First-principles data

Crystal  System  Method  Remark  Gallium-71 quadrupolar coupling C_Q [MHz]  Asymmetry parameter of the nuclear quadrupole interaction
underdense amorphous InGaZnO₄ of density 4.75 g/cm³  Ga atom (bonded to 4 O; 2.93 Å from the defect) at an O vacancy (charge +2; the missing O was bonded to 2 Ga and 1 Zn; nearest metals Ga at 2.5 Å, Ga at 2.9 Å, Zn at 3.0 Å, Ga at 3.6 Å and In at 3.8 Å)  DFT-r2SCAN  such values missed their lab check; a learned potential made the glass  20.3  0.30